Computed values

DFT (LDA) run on HfZr2CN2 (space group I4/mmm), (110) surface, 11.4 Å film finished: WF = 2.95 eV